DFT results

Zr6NiAl2 in P-62m by DFT-r2SCAN -> density 6.00 g/cm³, energy above competing phases 6 meV/atom, cohesive energy 5.47 eV/atom, states at Fermi level 1.10 per eV per atom
SmMn2Si2 in I4/mmm by DFT-r2SCAN -> density 6.04 g/cm³, energy above competing phases -60 meV/atom, states at Fermi level 0.67 per eV per atom